Computed values

Si2N2O in Cmc21, Co on Si's site, charge +1, spin 3, about C1 symmetry, nucleus: Co with 1 O at 1.74 Å and 3 N at 1.80 to 1.91 Å, part of the defect and with the most spin by HSE (remark: transition-metal guests' couplings missed their lab check; the orbital term is left out, and may be large) => one-third of the trace of the ⁵⁹Co hyperfine tensor -103 MHz, ⁵⁹Co anisotropic HFCC T (A$_{∥}$ = a$_{iso}$ + 2T) 17.0 MHz
hexagonal La2O3 in P-3m1, Co on La's site, charge 0, spin 2, about Cs symmetry, nucleus: Co with 4 O at 1.83 to 1.95 Å, part of the defect and with the most spin by DD-PBE0 on HSE06 geometries (remark: transition-metal guests' couplings missed their lab check; the orbital term is left out, and may be large) => one-third of the trace of the ⁵⁹Co hyperfine tensor -117 MHz, ⁵⁹Co anisotropic HFCC T (A$_{∥}$ = a$_{iso}$ + 2T) 45.2 MHz